DFT results

transition-state theory on r²SCAN+rVV10 gives tetrakis(dimethylamido)hafnium adsorbed on a full inhibitor layer of pentanenitrile (bound by BuCN → C5H8N* + ½ H2; 2.5 per nm²) on bare Ru(0001) surface (1.57 nm² cell, gas at 10 Pa) (remark: not checked against measurements; with estimated vibrations) a log10(equilibrium coverage) of the molecularly adsorbed species at 250 °C, as a fraction of sites and with reactions neglected of -7.7. transition-state theory on r²SCAN+rVV10 gives the reaction SiMe2(C2H4CF3)(NMe2) → C7H15F3NSi* + H* (by C-H scission, with the H going to the surface's N; SiMe2(C2H4CF3)(NMe2) = (dimethylamino)dimethyl(3,3,3-trifluoropropyl)silane) on clean TiN(100) (1.16 nm² cell, gas at 10 Pa) (remark: this method missed its lab check on sticking probabilities; crowded by its periodic images; with estimated vibrations) a log₁₀ of the Arrhenius prefactor for the surface reaction starting from the adsorbed state, in s⁻¹, at 250 °C of 12.2 and a log10 of the forward rate constant from the adsorbed state (s⁻¹) at 250 °C of 3.6. transition-state theory on optB88-vdW//r²SCAN+rVV10 predicts that the reaction Ru(EtCp)(dmpd) → Ru(EtCp)* + dmpd* (Ru(EtCp)(dmpd) = (2,4-dimethylpentadienyl)(ethylcyclopentadienyl)ruthenium) on bare Mo(110) surface (1.12 nm² cell, gas at 10 Pa) (remark: r2SCAN+rVV10 missed its lab check on sticking probabilities; a higher saddle may lie on the way; crowded by its periodic images; the adsorbed molecule has a nearly broken bond; with estimated vibrations) has a common logarithm of the net per-site reaction rate in s⁻¹ at 150 °C, competition from other reactions ignored of 1.8, a common logarithm of the net per-site reaction rate in s⁻¹ at 250 °C, competition from other reactions ignored of 3.7, a common logarithm of the net per-site reaction rate in s⁻¹ at 350 °C, competition from other reactions ignored of 4.1 and a common logarithm of the net per-site reaction rate in s⁻¹ at 450 °C, competition from other reactions ignored of 4.1. transition-state theory on rev-vdW-DF2//r²SCAN+rVV10 gives MoCl5 adsorbed on a full inhibitor layer of benzoic acid (bound by PhCOOH → C7H5O2* + ½ H2; 2.0 per nm²) on bare W(110) surface (1.48 nm² cell, gas at 10 Pa) (remark: not checked against measurements; the inhibitors move aside, over an unknown barrier; with estimated vibrations) a log10(equilibrium coverage) of the molecularly adsorbed species at 400 °C, as a fraction of sites and with reactions neglected of -4.0. r²SCAN+rVV10 predicts that the reaction Ru(dmbd)(CO)2* + H2 → Ru(dmbd)(CO)(H2)* + CO on HfO2 (amorphous, 6.7 OH/nm²) with the adsorbate from Ru(dmbd)(CO)3 → Ru(dmbd)(CO)2* + CO (1.19 nm² cell) (remark: one patch of a glass that a learned potential made; the precursor's own reaction is doubtful) has a Ru–H separation at the saddle point for the bond that forms of 2.39 Å, a Ru–C separation at the saddle point for the bond that breaks of 2.78 Å and a lower bound on the saddle-point imaginary frequency of 213 cm-1. transition-state theory on optB88-vdW//r²SCAN+rVV10 gives the reaction Ru(tmm)(CO)3 → Ru(tmm)(CO)2* + CO (Ru(tmm)(CO)3 = tricarbonyl(trimethylenemethane)ruthenium) at a full inhibitor layer of 3-hexyne (bound by hexyne + H* → C6H11*; 2.7 per nm²), less one molecule per cell, on amorphous WO3 surface bearing 4.1 OH groups per square nanometer, a model of the native oxide on W metal (1.46 nm² cell, gas at 10 Pa) (remark: not checked against measurements; from a constrained structure, not a true saddle; one patch of a glass that a learned potential made; with estimated vibrations) a common logarithm of the net per-site reaction rate in s⁻¹ at 150 °C, competition from other reactions ignored of -13.6, a common logarithm of the net per-site reaction rate in s⁻¹ at 250 °C, competition from other reactions ignored of -11.1 and a common logarithm of the net per-site reaction rate in s⁻¹ at 350 °C, competition from other reactions ignored of -9.4. HSE06-D3(BJ)//r²SCAN+rVV10 gives the reaction Ru(C5H5)* + H2 → RuH* + CpH on amorphous Ta2O5 (4.7 OH nm⁻²) after the ligand exchange O-H* + RuCp2 → O-Ru(C5H5)* + CpH (1.27 nm² cell) (remark: not checked against measurements; from a constrained structure, not a true saddle; one patch of a glass that a learned potential made; the reference surface relaxed to a lower form; the slab has a lower form) an apparent barrier (transition state vs. separated reactants) of 0.29 eV. transition-state theory on r²SCAN+rVV10 gives MoCl5 adsorbed on hydroxylated (0001) face of hexagonal La2O3 at an areal OH density of 10.0 nm⁻² (1.20 nm² cell) (remark: not checked against measurements; includes a rearrangement of the surface; the slab has a lower form; the surface has many forms, and lower ones may exist) an activation energy for molecular desorption from the Arrhenius equation at 250 °C of 4.40 eV, a log10 of the pre-exponential factor for molecular desorption in s⁻¹ at 250 °C of 18.9, a log10 of the rate constant for non-dissociative desorption in s⁻¹ at 150 °C of -33.6, a log10 of the rate constant for non-dissociative desorption in s⁻¹ at 250 °C of -23.5, a log10 of the rate constant for non-dissociative desorption in s⁻¹ at 350 °C of -16.7 and a log10 of the rate constant for non-dissociative desorption in s⁻¹ at 450 °C of -11.8. transition-state theory on r²SCAN+rVV10 gives MoOCl4 adsorbed on Cl-terminated α-cristobalite SiO2(101) (4.9 Cl/nm²) (1.63 nm² cell, gas at 10 Pa) (remark: not checked against measurements) a log10(equilibrium coverage) of the molecularly adsorbed species at 250 °C, as a fraction of sites and with reactions neglected of -9.0. transition-state theory on optB88-vdW//r²SCAN+rVV10 gives the reaction [C4H9S]* + Hf(MeCp)2Me2 → Me* + [C4H9S]Hf(MeCp)2Me (Hf(MeCp)2Me2 = dimethylbis(methylcyclopentadienyl)hafnium) at a full inhibitor layer of butanethiol (bound by BuSH → C4H9S* + ½ H2; 6.1 per nm²) on bare Cu(111) surface (1.48 nm² cell, gas at 10 Pa) (remark: not checked against measurements; a structure isn't fully relaxed; a surface atom is drawn up, over an unknown barrier; an inhibitor lifts off the surface, over an unknown barrier; from a constrained structure, not a true saddle; its electronic state is in doubt; the final products' energy is unknown; with estimated vibrations) a common logarithm of the net per-site reaction rate in s⁻¹ at 150 °C, competition from other reactions ignored of -34.9, a common logarithm of the net per-site reaction rate in s⁻¹ at 250 °C, competition from other reactions ignored of -28.7 and a common logarithm of the net per-site reaction rate in s⁻¹ at 350 °C, competition from other reactions ignored of -24.4. RPBE//r²SCAN+rVV10 gives the reaction hexyne → C6H10* (in which its C bonds to the surface's N; hexyne = 3-hexyne) on bare c-TaN(100) (distorted) (1.54 nm² cell) (remark: not checked against measurements; a structure isn't fully relaxed; its electronic state is in doubt; the ideal slab's distortion is peculiar to this cell) a reaction energy from the separated reactants to the adsorbed products, with the surface annealed of -0.37 eV. ωB97M-V//r²SCAN+rVV10 predicts that the reaction O-H* + MoO2Cl2 → O-MoOCl2(OH)* on GaN(0001), with OH on three in four of the top Ga atoms and H2O on the rest (1.05 nm² cell) (remark: r2SCAN+rVV10 missed its lab check on barriers; other bonds change too; the polar slab has an unscreened field; the slab has a lower form) has an apparent barrier (transition state vs. separated reactants) of -0.59 eV. transition-state theory on rev-vdW-DF2//r²SCAN+rVV10 gives the reaction RuO(μ-O)2* + H2 → RuH(OH)(μ-O)2* on Si(100)-(2×1), with one H on each dimer atom, carrying the product of RuO4 → RuO3* + O* (with further changes of bonds, opening one of the surface's Si-Si bonds, with one of its O inserted into a bond of the surface) (1.18 nm² cell, gas at 10 Pa) (remark: not checked against measurements; its electronic state is in doubt; the precursor's own reaction is doubtful; the reference surface relaxed to a lower form; the surface rearranged as it relaxed) an Arrhenius activation energy for reaction from the adsorbed state (250 °C) of 0.21 eV and a log₁₀ of the forward reaction rate per surface site (s⁻¹) at 250 °C, back reaction ignored of 2.0. transition-state theory on ωB97M-V//r²SCAN+rVV10 predicts that the reaction C10H23OSi* + H2 → C10H24OSi + H* at a full inhibitor layer of (dimethylamino)dimethyl(octyl)silane (bound by SiMe2(nOct)(NMe2) + H* → SiC10H23* + C2H7N; 2.7 per nm²) on amorphous Al2O3 with 7.2 OH/nm² (1.11 nm² cell, gas at 10 Pa) (remark: r2SCAN+rVV10 missed its lab check on layers' densities and losses; crowded by its periodic images; one patch of a glass that a learned potential made; the slab has a lower form) has a base-10 logarithm of the reverse rate coefficient in s⁻¹ at 250 °C of 11.2 and a log10 of the reaction probability per impingement at T = 250 °C of -21.5. transition-state theory on r²SCAN+rVV10 gives the reaction [C2H5O]* + MoCl5 → Cl* + [C2H5O]MoCl4 at a full inhibitor layer of ethanol (bound by EtOH + OH* → C2H5O* + H2O; 4.5 per nm²) on monoclinic ZrO2(-111), hydroxylated (4.5 bridging OH per nm²) (1.33 nm² cell, gas at 10 Pa) (remark: not checked against measurements; from a constrained structure, not a true saddle; in the adsorbed product the ligand only bridges to the surface; the top may be a constrained point on the way into the layer; with estimated vibrations) a base-10 logarithm of the reverse rate coefficient in s⁻¹ at 400 °C of 1.3. transition-state theory on rev-vdW-DF2//r²SCAN+rVV10 gives the reaction [C3H9O3Si]* + Ru(tmm)(CO)3 → [C3H9O3Si]Ru(tmm)(CO)2* + CO (Ru(tmm)(CO)3 = tricarbonyl(trimethylenemethane)ruthenium) at a full inhibitor layer of trimethoxy(propyl)silane (bound by Si(nPr)(OMe)3 → SiC6H15O3* + ½ H2; 1.4 per nm²) on bare Co(0001) (1.47 nm² cell, gas at 10 Pa) (remark: not checked against measurements; an upper limit; from a constrained structure, not a true saddle; the true top may be higher; with estimated vibrations) a log10 of the forward rate constant from the adsorbed state (s⁻¹) at 250 °C of -9.7. transition-state theory on r²SCAN+rVV10 (no better than guessing on published processes) gives the initial uptake of (1-ethyl-1,4-cyclohexadiene)(ethylbenzene)ruthenium with no inhibitor on clean Ru(0001) versus clean amorphous HfO2 (precursor at 10 Pa) (remark: this method missed its lab check on sticking probabilities; first steps on ideal surfaces, not a film's selectivity; one patch of a glass that a learned potential made; this approach missed its lab check on selectivity; uptake on Ru(0001) may be too high; uptake on bare HfO2 is rough) a common logarithm of the uptake-rate ratio Ru(0001)/bare HfO2 at 150 °C of 0.0 and a common logarithm of the uptake-rate ratio Ru(0001)/bare HfO2 at 350 °C of 3.0. RPBE//r²SCAN+rVV10 predicts that the reaction Hf(MeCp)2Me(OMe) → C14H19HfO* + H* (by C-H scission; Hf(MeCp)2Me(OMe) = methoxo(methyl)bis(methylcyclopentadienyl)hafnium) on clean TiSi2(001) with the C54 structure (1.57 nm² cell) (remark: r2SCAN+rVV10 missed its lab check on barriers; a lower, reacted state exists; the saddle may be that of another motion; the slab has a lower form) has a reaction barrier from the adsorbed state of 0.51 eV. transition-state theory on optB88-vdW//r²SCAN+rVV10 gives the reaction Ru(EtCp)2 → Ru(EtCp)* + EtCp* (with further changes of bonds; Ru(EtCp)2 = bis(ethylcyclopentadienyl)ruthenium) on Ge(100)-(2×1), with one H on each dimer atom (1.28 nm² cell, gas at 10 Pa) (remark: r2SCAN+rVV10 missed its lab check on sticking probabilities; a lower path may exist; other bonds change too; with estimated vibrations) a log10 of the forward rate constant from the adsorbed state (s⁻¹) at 250 °C of -14.6. transition-state theory on rev-vdW-DF2//r²SCAN+rVV10 predicts that the reaction C4H9O3P* + H* + H2O → BuPO3H2 + OH* at a full inhibitor layer of butylphosphonic acid (bound by BuPO3H2 → PC4H10O3* + H*; 2.8 per nm²) on OH-terminated wz-CoO(0001), 5.7 bridge-bonded OH per nm², a model for cobalt's native oxide (1.40 nm² cell, gas at 10 Pa) (remark: r2SCAN+rVV10 missed its lab check on layers' densities and losses; a higher saddle may lie on the way; an unconfirmed saddle; this method nearly closes the oxide's gap; with estimated vibrations) has a log10 of the reaction probability per impingement at T = 250 °C of -10.3. transition-state theory on r²SCAN+rVV10 predicts that HfCl4 adsorbed on bare W2N(001) with the tetragonal β-Mo2N structure (1.46 nm² cell) (remark: not checked against measurements; the slab has a lower form) has an activation energy for molecular desorption from the Arrhenius equation at 250 °C of 4.65 eV, a log10 of the pre-exponential factor for molecular desorption in s⁻¹ at 250 °C of 18.7, a log10 of the rate constant for non-dissociative desorption in s⁻¹ at 150 °C of -36.7, a log10 of the rate constant for non-dissociative desorption in s⁻¹ at 250 °C of -26.1, a log10 of the rate constant for non-dissociative desorption in s⁻¹ at 350 °C of -18.9 and a log10 of the rate constant for non-dissociative desorption in s⁻¹ at 450 °C of -13.7. transition-state theory on optB88-vdW//r²SCAN+rVV10 predicts that the reaction MoOCl4 → MoOCl3* + Cl* (opening one of the surface's Si-Ge bonds) on H/Si0.5Ge0.5(100)-(2×1) (two H per dimer, one on each atom) (1.22 nm² cell, gas at 10 Pa) (remark: r2SCAN+rVV10 missed its lab check on sticking probabilities; a lower path may exist; a spin crossing wasn't calculated; a structure isn't fully relaxed; an electron probably moves on adsorption; its electronic state is in doubt; one random arrangement of the alloy; other bonds change too; the product can fall back, so it assumes a further step that takes 1 s; with estimated vibrations) has a common logarithm of the net per-site reaction rate in s⁻¹ at 150 °C, competition from other reactions ignored of -3.9, a common logarithm of the net per-site reaction rate in s⁻¹ at 250 °C, competition from other reactions ignored of -5.8, a common logarithm of the net per-site reaction rate in s⁻¹ at 350 °C, competition from other reactions ignored of -7.1 and a common logarithm of the net per-site reaction rate in s⁻¹ at 450 °C, competition from other reactions ignored of -8.0.